First-principles data

r2SCAN gives an O atom (bonded to 3 In and 1 Ga; to 2 In and 1 Ga without the defect; 2.51 Å from the defect) at an O vacancy holding one H (charge -1; as H on metal; the missing O was bonded to 2 In and 1 Ga; nearest metals Ga at 1.9 Å, In at 2.0 Å, In at 2.2 Å, Zn at 3.3 Å and Zn at 3.4 Å) in amorphous InGaZnO4 of low density (4.75 g/cm³) (remark: not checked against measurements; a learned potential made the glass; the structure isn't a minimum in HSE06; metals trap two of the electrons, and in HSE06 such forms are almost never as stable as charge +1; without the cell's charged background, about 0.2 eV higher per unit of positive charge; with the core hole its sign may differ) an initial-state O 1s binding-energy shift (relative to its element's mean in the defect-free film) of 0.36 eV and an initial-state O 1s binding-energy shift (relative to the same atom without the defect) of 0.53 eV.